First-principles data

We ran r²SCAN+rVV10 on Ga2HfF6 (R-3) and found that its theoretical minimum direct energy gap is 3.35 eV.
We ran HSE06 hybrid DFT on Ba2O6SrTe (Fm-3m) and found that its theoretical energy gap is 5.42 eV.
When As2Rh2Sr (P21/c) is calculated with r2SCAN meta-GGA, the density is 7.28 g/cc, the energy above the convex hull of competing phases is -25 meV atom⁻¹, the atomization energy per atom is 4.58 eV atom⁻¹ and the electronic density of states at the Fermi level N(EF) is 0.32 per eV per atom.
We ran r2SCAN meta-GGA on AsCuMg (P-3) and found that its E_form is -0.24 eV atom⁻¹.